NiSb2O4 (P42/mbc) by PBEsol (remark: not the ground state) => ΔH_f -1.19 eV atom⁻¹
cubic NiCo₃Si₈ (Pm3̄m, no. 221), Al substitutional on Si (Al_Si), 1/16 substitution by MACE-MPA-0 (machine-learned potential) => substitution energy -0.09 eV
rock-salt MgSe (Fm-3m), (110) surface, 9.7 Å film by HSE06 => calculated E_g^dir 1.607 eV; vs measured: bulk MgSe (zinc blende, F-43m): band gap 4.05 eV (300 K)
monoclinic Sn₂MgGeO₄ (Pm, no. 6) by rVV10 => cell volume per atom 17.5 Å3/atom
hexagonal TiO₂ (P6₂22, no. 180) by r2SCAN (remark: doubtful: it includes the strain energy of another functional's geometry) => ΔH_f -3.22 eV atom⁻¹; vs measured: TiO2 (rutile, P42/mnm): formation enthalpy -945 kJ/mol, or -3.26 eV/atom (298 K)
trigonal WHfCN (P3m1, no. 156), F substitutional on C (F_C), 1/9 substitution by r2SCAN+SOC => density of states N(E) averaged over approximately E_F ± 0.4 eV 0.318 states/eV per atom
TiMoS2Se2 (P3m1), neutral Mo-on-Ti antisite, 24-atom cell by r2SCAN+rVV10 => density of states N(E) averaged over approximately E_F ± 0.4 eV 0.321 states/eV per atom
tetragonal RhLaGe₃ (I4mm, no. 107) by r2SCAN+rVV10 => density of states N(E) averaged over approximately E_F ± 0.2 eV 0.297 states/eV per atom
orthorhombic TaAlLi₄O₆ (Amm2, no. 38), neutral Li vacancy defect (v_Li) (5-fold site), 36-atom cell, μ_i = μ_i(pure element) by MACE-MPA-0+D3(BJ) (machine-learned potential) => E_f 3.93 eV
CoFe (Imma), (001) surface, 12.1 Å film by MACE-MPA-0 (machine-learned potential) => specific surface energy 2.29 J/m²
hcp Ru, (101̄0) surface, 9.3 Å thick film by PW91 => WF 4.81 eV; vs measured: work function 4.6 eV (single crystal, (10-10) face, recommended from several methods)
monoclinic Al₈In₂P₅Sb₂As₃ (Cm, no. 8) by r2SCAN => average distance between Sb and its 4 nearest neighbours 2.641 Å, average distance between As and its 4 nearest neighbours 2.507 Å